Simulation summary

| Formula | Functional | Remark | Thermodynamic threshold (T = 0 K) [eV] |
|---|---|---|---|
| the gas-phase dissociative ionization e⁻ + TaO2I → TaOI + O⁺ + 2 e⁻ | B2GP-PLYP-D3(BJ)//ωB97X-D3(BJ) | not checked against measurements; a ground state's spin is unsure | 20.80 |